{"compound": "pristine Ru(10-10)", "system": "recoil ejection of Ru from the surface, initial kinetic energy 11.24 eV on the highest Ru atom (Ru-Ru bonds to the surface: 8), velocity 25° from the outward normal at a random open azimuth, 0.92 nm² cell, 0 K, one trajectory", "method": "r2SCAN molecular dynamics", "local moment μ_Ru (within atomic spheres, t = 12.9 fs) [μ_B]": 1.81, "local moment μ_Ru (within atomic spheres, t = 25.44 fs) [μ_B]": 2.44, "local moment μ_Ru (within atomic spheres, t = 41.23 fs) [μ_B]": 2.73, "local moment μ_Ru (within atomic spheres, t = 56.03 fs) [μ_B]": 2.82, "local moment μ_Ru (within atomic spheres, t = 75 fs) [μ_B]": 2.94, "local moment μ_Ru (within atomic spheres, t = 98.89 fs) [μ_B]": 3.02}